Computed values

1. BaPb₃V₂O₈ [Amm2]: MACE-MPA-0 (machine-learned potential) (remark: doubtful: the cell and its end members may not have kept one structure) ΔE_mix vs. I4/mmm Ba₂VO₄ and I4/mmm Pb₂VO₄ -2.434 meV/atom